Computed values

Within r2SCAN+SOC, PbTa2 in I4/mmm is found to have a volume of 19.7 Å³ per atom.